Calculated properties

According to r2SCAN+U, CoAl2O4 [Fd-3m] has a shear modulus G of 100 GPa and a Young's modulus E of 260 GPa. When CoAl2O4 (Fd-3m) is measured, the Young's modulus is 285 GPa (ceramic, 298 K, extrapolated to zero porosity).

At the r²SCAN level, MgTaN2 [I41/amd] shows a shear modulus G of 192 GPa and a Young's modulus E of 464 GPa.

According to r²SCAN, the Mn-Co-Ga compound Mn5Co6Ga [Cmmm, No. 65] has a shear modulus G of 121 GPa and a Young's modulus E of 302 GPa.

At the r2SCAN+rVV10 level, Ba2Sr2Bi2O (barium strontium bismuth oxide) [I4/mmm, No. 139] shows a shear modulus G of 26 GPa and a Young's modulus E of 64 GPa.

According to r²SCAN, the Y-Pt-Ga compound Y3Pt2Ga9 [Immm, No. 71] has a shear modulus G of 60 GPa and a Young's modulus E of 149 GPa.

At the r²SCAN level, rock-salt zirconium monoarsenide shows a shear modulus G of 67.8 GPa and a Young's modulus E of 172 GPa.

According to r2SCAN+U, LiCuPO4 [I-4, No. 82] has a shear modulus G of 31 GPa and a Young's modulus E of 81 GPa.

At the r²SCAN level, Ca2Sn3O8 (calcium tin oxide) [C2/m, No. 12] shows a shear modulus G of 51 GPa and a Young's modulus E of 135 GPa.

According to r²SCAN, Nd6UO12 (neodymium uranium oxide) [R-3, No. 148] has a shear modulus G of 58 GPa and a Young's modulus E of 151 GPa.

At the r2SCAN+rVV10 level, MgHgS2 [Pmn21] shows a shear modulus G of 17 GPa and a Young's modulus E of 46 GPa.

According to r²SCAN, the Mn-Ru-Al compound MnRuAl2 [P4/mmm, No. 123] has a shear modulus G of 90 GPa and a Young's modulus E of 228 GPa.

At the GGA-PBEsol level, Ta6AlSb (tantalum aluminum antimonide) [Pm-3, No. 200] shows a shear modulus G of 50 GPa and a Young's modulus E of 137 GPa.

According to r2SCAN+U, MgMnTi2O6 [R-3] has a shear modulus G of 81 GPa and a Young's modulus E of 211 GPa.

At the r²SCAN level, PbY4N3 (lead yttrium nitride) [P6_3/mmc, No. 194] shows a shear modulus G of 80 GPa and a Young's modulus E of 197 GPa.

According to r2SCAN+rVV10, Hf15SiO32 [P-4m2, No. 115] has a shear modulus G of 65 GPa and a Young's modulus E of 176 GPa.

At the r²SCAN level, CaLaCoNbO6 [Pc, No. 7] shows a shear modulus G of 65 GPa and a Young's modulus E of 171 GPa.

At the GGA-PBEsol level, Sc6FeAs2 [P-62m] shows a shear modulus G of 51 GPa and a Young's modulus E of 129 GPa.

At the r²SCAN level, CuCrZrSe4 (copper chromium zirconium selenide) [Imma, No. 74] shows a shear modulus G of 31 GPa and a Young's modulus E of 81 GPa.

At the r²SCAN level, V25O32 (vanadium oxide) [C2, No. 5] shows a shear modulus G of 76 GPa and a Young's modulus E of 199 GPa.

According to r²SCAN, La3Th3Si4 (lanthanum thorium silicide) [Amm2, No. 38] has a shear modulus G of 42 GPa and a Young's modulus E of 107 GPa.

According to r2SCAN+U, perovskite manganese(II) titanate has a shear modulus G of 104 GPa and a Young's modulus E of 268 GPa.

According to r2SCAN+rVV10, Ca4NH5 [Immm, No. 71] has a shear modulus G of 31 GPa and a Young's modulus E of 76 GPa.

At the r²SCAN level, the Ti-Cu-Al compound TiCu4Al [Cmmm, No. 65] shows a shear modulus G of 61 GPa and a Young's modulus E of 162 GPa.

At the r²SCAN level, Fe14ZnGe (iron zinc germanide) [Cmmm, No. 65] shows a shear modulus G of 62 GPa and a Young's modulus E of 166 GPa.

According to r2SCAN+U, VB2O4 [C2/c, No. 15] has a shear modulus G of 131.7 GPa and a Young's modulus E of 325 GPa.

According to r2SCAN+U, TiV2O4 (titanium vanadium oxide) [C2/m, No. 12] has a shear modulus G of 86 GPa and a Young's modulus E of 219 GPa.

At the r²SCAN level, CoAlSi (cobalt aluminum silicide) [P2_1/m, No. 11] shows a shear modulus G of 88 GPa and a Young's modulus E of 222 GPa.

According to r2SCAN+U, Fe7O8 [P-1] has a shear modulus G of 69 GPa and a Young's modulus E of 181 GPa.

According to r²SCAN, MgBeSe2 (magnesium beryllium selenide) [I-42d, No. 122] has a shear modulus G of 30 GPa and a Young's modulus E of 78 GPa.

According to r²SCAN, the Zr-Co-Ni compound Zr5Co4Ni [P4/mmm, No. 123] has a shear modulus G of 57 GPa and a Young's modulus E of 149 GPa.

At the r²SCAN level, Ca3AsBr3 [Pm-3m, No. 221] shows a shear modulus G of 26 GPa and a Young's modulus E of 63 GPa.

At the r²SCAN level, AlNb3O9 (aluminum niobium oxide) [C2/c, No. 15] shows a shear modulus G of 20 GPa and a Young's modulus E of 46 GPa.